Calculations on CuNb2S5O (No. 1) with PBEsol+DMFT yield a largest lasting moment of a d shell in the paramagnet of 0.062 μB, a largest instantaneous moment of a d shell of 1.623 μB and a mass enhancement of the quasiparticles of 1.025.
Calculations on Zn2ScNO2 (No. 36) with HSE yield a lowest optical phonon at the zone centre (negative if imaginary) of 124.2 cm⁻¹.
With WC, we obtain for B2NP (No. 115) a calculated band gap of 0.36 eV.
Calculations on SrZnO2 (strontium zinc oxide) (No. 166) with r2SCAN+D4 yield a lowest optical phonon at the zone centre (negative if imaginary) of 118.8 cm⁻¹, a mean electronic relative permittivity of 3.202, a long-wavelength refractive index (mean over directions) of 1.789 and a birefringence (extraordinary less ordinary index) of 0.142.
With r2SCAN+rVV10, we obtain for Ca3Tl3SeS2Cl3 (Cm) (+1% uniaxial strain along [100]) a longest distance from Se to its first shell of neighbours of 3.053 Å and a mean transverse strain of -0.294 %.
With revTPSS, we obtain for TiPtPdZn (I-4m2) (remark: doubtful: it includes the strain energy of another functional's geometry) a formation energy of -0.75 eV/atom.
Calculations on Ca2Li2SeTeF2 (No. 99) with HISS yield an electron effective mass of 0.36 m_e.
With r2SCAN+D3(BJ), we obtain for Ba3CdSn2O8 (No. 6) (remark: doubtful: it includes the strain energy of another functional's geometry) a formation energy of -2.27 eV/atom.
Calculations on CsAuC2 (P4/mmm) with QSGW yield a calculated band gap of 4.52 eV.
With WC, we obtain for TaW2NbP4 (No. 187) (remark: doubtful: it includes the strain energy of another functional's geometry) a formation energy of -0.76 eV/atom.
With GGA-PBEsol, we obtain for HfPdNi2Ge2 (P4mm) (+2% biaxial strain in the (001) plane) a resistivity from phonons at 300 K (in the basal plane) of 52.74 μΩ cm, a resistivity from phonons at 300 K (along c) of 87.87 μΩ cm, an electron-phonon coupling constant λ of 0.829 and an electrons' mean free path at 300 K of 2.095 nm.
With HSE, we obtain for Mg4Au3Ga (No. 123) a density of states within about 0.2 eV of the Fermi level of 0.287 states/eV per atom.
Calculations on Ca3PdAl3Ge2 (P-62m) with MACE-MPA-0 (machine-learned potential) yield an elastic constant C44 of 52.50 GPa, a Poisson's ratio (Hill average) of 0.236, a longitudinal speed of sound in a polycrystal of 5.422 km/s, a transverse speed of sound in a polycrystal of 3.185 km/s and an elastic Debye temperature of 382.3 K.
With r²SCAN, we obtain for Ti3Nb3Al2C4 (No. 156) a resistivity from phonons at 300 K (in the basal plane) of 27.52 μΩ cm, a resistivity from phonons at 300 K (along c) of 136.4 μΩ cm, an electron-phonon coupling constant λ of 0.321 and an electrons' mean free path at 300 K of 6.975 nm.
Calculations on BeCu2SnSe4 (No. 121) (lattice fixed to that of BeCu2SnS4) with PET-OMat-S (machine-learned potential) yield a lowest optical phonon at the zone centre (negative if imaginary) of -43.97 cm⁻¹.
With SevenNet-l3i5 (machine-learned potential), we obtain for L12 FePd3 (Pm-3m) (+3% biaxial strain in the (110) plane) a lowest optical phonon at the zone centre (negative if imaginary) of 85.99 cm⁻¹.